Calculated properties

- CsBrCl2 in R-3m: MS2 calculated VBM–CBM gap 3.14 eV
- Mg2ScN in R-3m: DFT (PBEsol) calculated VBM–CBM gap 0.00 eV
- Ba2ScBiN6 in P4/mmm, 2 + 2 superlattice: HSE06 hybrid DFT calculated VBM–CBM gap 0.00 eV
- Ca2AgN in Cmcm: DFT (PBEsol) calculated VBM–CBM gap 0.00 eV
- Co2CuPtNi2Si6 in Pc, 2 + 2 superlattice: v2-sregTM calculated VBM–CBM gap 0.00 eV
- GeLa4PTe2 in Cmmm: rVV10 calculated VBM–CBM gap 0.00 eV
- indium nitride in P42/mnm: B1WC calculated VBM–CBM gap 0.77 eV; vs experiment: InN (P63mc): band gap = 0.69 eV
- AgCuHfSn4Zr in Pm, superlattice period 2 + 2: DFT (PBEsol) calculated VBM–CBM gap 0.00 eV